Computed values

Compound; System; Functional; Remark; Result
Ru(C2H5)Cp adsorbed on Ru(10-15); -; RPBE//rev-vdW-DF2; the same calculation in rev-vdW-DF2 missed its lab check; formation energy with Ru(s), CH₄(g) and H₂(g) as reference states 7.18 eV
CCHCH2CC adsorbed on Ir(111); -; rev-vdW-DF2; this method missed its lab check; formation energy (reference species: CH₄(g), H₂(g)) 5.09 eV
N on O's site in amorphous InGaZnO4 of low density (5.53 g/cm³); at an O site originally bonded to Ga at 1.87 Å, In at 2.11 Å, In at 2.24 Å, In at 2.42 Å, Fermi level at the conduction band minimum, against ½N2 and ½O2; HISS; "a learned potential made the glass; not checked against measurements, and a related check on crystals missed; one site in one model"; defect formation energy E^f[X^q] for q = -1 3.64 eV
OBO on the (110) surface of molybdenum; -; rev-vdW-DF2; this method missed its lab check; reaction energy to form it from the gases H₂O, BH₃ and H₂ -3.83 eV
CH₂C(O)CHCCHCH on the (111) surface of rhodium; -; r2SCAN+rVV10//rev-vdW-DF2; "the same calculation in rev-vdW-DF2 missed its lab check; the slab's lower magnetic state isn't used"; reaction energy to form it from the gases CH₄, H₂O and H₂ 5.93 eV
SiCl₂OCH(CH₃)₂ on a C54 TiSi₂(131) surface terminated by both Si and Ti atoms (indexed with a < b < c); -; rev-vdW-DF2; "this method missed its lab check; some starts fell apart, so it may be short-lived"; formation energy, gas references CH₄, H₂O, SiH₄, HCl and H₂ -2.84 eV
interstitial F in amorphous In-Ga-Zn oxide (In:Ga:Zn = 1:3:2); at a site where it rests at charge -1 as a fluoride ion, with F bonded to Zn at 2.03 Å, Ga at 2.03 Å, Fermi level at the conduction band minimum, against ½F2; HISS; "a learned potential made the glass; not checked against measurements; one site in one model"; defect formation energy E^f[X^q] for q = -1 -4.00 eV